Calculated properties

NaCl, Na migration by the vacancy mechanism, rock-salt, charge -1 | HSE06 | migration barrier (one hop, over the shortest distance, 3.97 Å): 0.63 eV